Calculated properties

PBEsol predicts that PbSnSSe (R3m, #160) (+1.6% biaxial strain in the (0001) plane) has an energy relative to the unstrained cell of 3.198 meV/atom and a mean in-plane stress, positive in tension of 1.219 GPa.

r2SCAN predicts that PdPt2Pb2 (R-3m, #166) has a density of 14.30 g/cm³, a mean distance to the nearest neighbour of 2.760 Å, a lattice constant a of 4.215 Å, a lattice constant c of 20.62 Å and a mean distance from the Pb site to its 6 nearest neighbours of 2.820 Å.